DFT results

BaMnFeF7 in C2/c | HSE | optical permittivity ε_opt: 2.50 | RI: 1.58 | birefringence: 0.025 | below-bandgap Fresnel reflectance: 0.051 | optical polarizability: 10.8 Å³ per formula unit